GeSb$_2$Se$_4$, 2D form by HSE (remark: doubtful) => CBM depth below vacuum 5.52 eV
ScNiSb (space group F-43m), on the lattice of ScPtSb by GGA-PBE (remark: doubtful: the gap is so narrow that the bands may be inverted) => average electron effective mass 0.89 m_e
ordered PtSi$_{0.25}$Sn$_{0.75}$ (space group Pm) by GGA-PBEsol => density of states within about 0.2 eV of the Fermi energy 0.263 states/eV per atom
ordered SnS$_{0.5}$Se$_{0.5}$, 2D form by r²SCAN => lowest zone-centre optic mode frequency (negative when imaginary) -87.84 cm-1